## AuNpP2O8 in P-1, No. 2
r2SCAN results
formation energy: -2.29 eV per atom

## AmHP4O12 in P-1
r2SCAN results
formation energy: -2.40 eV per atom

## Cu2Pd2Cr in C2/m, No. 12
r2SCAN results
formation energy: -0.09 eV per atom

## SnIn3Mg2 in Fmmm, No. 69
r2SCAN results
formation energy: -0.09 eV per atom

## Ga2Mg3Y2 in C2/m, No. 12
r2SCAN results
formation energy: -0.41 eV per atom

## CuPd3 in Imm2, No. 44
r2SCAN results
formation energy: -0.03 eV per atom

## U2TlLi3Se6 in C2/m, No. 12
r2SCAN+rVV10 results
formation energy: -1.30 eV per atom

## IrLa in Pnma, No. 62
r2SCAN results
formation energy: -0.72 eV per atom

## PtTi5Sb2 in I4/mcm, No. 140
r2SCAN results
formation energy: -0.67 eV per atom

## VPuCsI6 in P312, No. 149
r2SCAN+U results
formation energy: -1.30 eV per atom

## La5Ge3N in I4/mcm
r2SCAN results
formation energy: -1.07 eV per atom

## CdHgCsF6 in C2/m, No. 12
r2SCAN results
formation energy: -2.08 eV per atom

## GdBaO2 in R-3m, No. 166
r2SCAN results
formation energy: -2.95 eV per atom

## AmGd3S6 in P2_1/m, No. 11
r2SCAN results
formation energy: -2.25 eV per atom

## GeS in P4/m, No. 83
r2SCAN+rVV10 results
formation energy: -0.20 eV per atom
observed: GeS (Pnma): formation enthalpy -69 kJ/mol (298 K)

## InPd4Ba2Sb3 in P-4m2, No. 115
r2SCAN results
formation energy: -0.85 eV per atom

## SnAu11Sr in C2/m, No. 12
r2SCAN results
formation energy: -0.21 eV per atom

## Sc6As3TeSe2 in C2/m, No. 12
r2SCAN results
formation energy: -1.66 eV per atom

## Zn2Ni3Ca2 in C2/m, No. 12
r2SCAN results
formation energy: -0.15 eV per atom

## La6CoZnIn2 in R-3
r2SCAN results
formation energy: -0.30 eV per atom

## CoY6S4 in Cmcm, No. 63
r2SCAN results
formation energy: -1.68 eV per atom

## AgRhSr2N in P4/mmm, No. 123
r2SCAN results
formation energy: -0.54 eV per atom

## Ga3Ir2NiTi3 in P-62m, No. 189
r2SCAN results
formation energy: -0.81 eV per atom

## Sn2Zn3CuPt in P6_3/mmc, No. 194
r2SCAN results
formation energy: -0.23 eV per atom